First-principles data

Within DFT (r2SCAN), the (100) cubic strontium metagermanate surface (top layer a half layer of SrO, then GeO2, from the bulk band edges) is found to have an ionization potential of 5.2 eV.